Simulation summary

compound  method  result
N(NH$_{2}$) insertion into H$_{3}$Si-SiH$_{3}$  ωB97M-V (Psi4, basis: jun-cc-pV(Q+d)Z)  insertion barrier 11.74 kJ/mol; reaction energy -291.29 kJ/mol; singlet-triplet gap of the attacker 63.99 kJ/mol
CHF insertion into H$_{3}$Si-GeH$_{3}$  OrbMol (a learned potential, on PBE0 structures)  insertion barrier 6.16 kJ/mol; reaction energy -320.29 kJ/mol; singlet-triplet gap of the attacker 65.71 kJ/mol
the insertion of Al(SH) into H3Si-SnH3  CCSD(T) (PySCF, jul-cc-pV(D+d)Z)  insertion barrier 89.05 kJ/mol; reaction energy -91.94 kJ/mol; singlet-triplet gap of the attacker 226.71 kJ/mol
SiH(NH$_{2}$) insertion into H$_{3}$C-SiH$_{3}$  CCSD(T) at the basis limit  insertion barrier 109.31 kJ/mol; reaction energy -147.56 kJ/mol; singlet-triplet gap of the attacker 175.75 kJ/mol
Ga(SH) insertion into H$_{3}$Si-GeH$_{3}$  MP2 (PySCF)  insertion barrier 115.89 kJ/mol; reaction energy -64.08 kJ/mol
Al(SiH$_{3}$) insertion into H$_{3}$Si-SiH$_{3}$  OrbMol (a learned potential, on PBE0 structures)  insertion barrier 88.64 kJ/mol; reaction energy -103.35 kJ/mol; singlet-triplet gap of the attacker 124.12 kJ/mol